{"formula": "PbMn2Cl6", "sg": "P-31m", "case": "(11-20) slab, slab thickness = 6.4 Å", "xc": "r²SCAN", "surface energy γ [J m-2]": 0.22}
{"formula": "Y6AlSb2", "sg": "P-62m", "xc": "HSE06", "DOS near E_F (about ±0.2 eV) [states/eV per atom]": 0.816}
{"formula": "Rb2CaZn2SeS3", "sg": "Cm", "xc": "PBEsol", "mean electronic dielectric constant ε_∞": 4.734, "mean long-wavelength refractive index": 2.176}
{"formula": "Sn3GeC4", "sg": "P-43m", "xc": "revTPSS", "energy relative to the composition-weighted average of Sn3Ge5 and Sn3C5 in their P-43m forms [meV/atom]": -248.5}